First-principles data

When the band of the symmetric N-H stretch of weakly hydrogen-bonded NH2 bonded to Si (one mode per cell) at the reacting site after the step N-H* + Hf(NEtMe)4 → N-Hf(NEtMe)3* + HNEtMe on β-Si3N4(0001) with 6.0 NH2 and 6.0 NH per nm² (1.5 nm² cell) is calculated with PBEsol (remark: the product may have lower forms), the avg. bond length (stretching bonds) is 1.022 angstrom.